Calculated properties

## W(110) (clean surface), reaction Hf(NMe2)4 → C8H23HfN4* + H* (by C-H scission; Hf(NMe2)4 = tetrakis(dimethylamido)hafnium) at a full inhibitor layer of (3-aminopropyl)triethoxysilane (bound by APTES → SiC7H18NO2* + C2H5O*; 1.3 per nm²), less one molecule per cell,, supercell area 1.48 nm², p_gas = 10 Pa
transition-state theory on optB88-vdW//r2SCAN+rVV10 results
remark: not checked against measurements; an unconfirmed saddle; with estimated vibrations
Arrhenius activation energy E_a with the adsorbed state as initial state, T = 250 °C: 0.65 eV
log k (base 10, k in s⁻¹) for the surface reaction from the adsorbed state at 250 °C: 6.8
log10 of the reverse rate constant in s⁻¹ at 250 °C: 1.9
log10 of the reaction probability per surface collision at 250 °C: 0.0

## bare TiN(100), reaction TiI4 → TiI3* + I* at a full inhibitor layer of aniline (bound by aniline → C6H6N* + ½ H2; 4.5 per nm²), less one molecule per cell,, 1.78 nm² cell, gas at 10 Pa
transition-state theory on optB88-vdW//r2SCAN+rVV10 results
remark: not checked against measurements; from a constrained structure, not a true saddle; the top may be a constrained point on the way into the layer; with estimated vibrations
Arrhenius activation energy E_a with the adsorbed state as initial state, T = 400 °C: 0.71 eV
log k (base 10, k in s⁻¹) for the surface reaction from the adsorbed state at 400 °C: 6.8
log10 of the reverse rate constant in s⁻¹ at 400 °C: 5.0
log10 of the forward rate per site in s⁻¹ at 400 °C, ignoring the reverse reaction: -1.4